{"compound": "extra O atom at an interstitial site near the amorphous Al2O3/amorphous SiO2 interface", "system": "0.5 Å past interface 2 into the amorphous Al2O3, for q = +1 bound to 1 O + 1 Si, for q = -2 bound to 1 Al + 1 Si", "method": "hybrid DFT (HSE06)", "remark": "one site in one model; this method missed its lab check", "isotropic O-17 hyperfine coupling constant of the atom with the largest spin density, charge state +1 [MHz]": -55.4}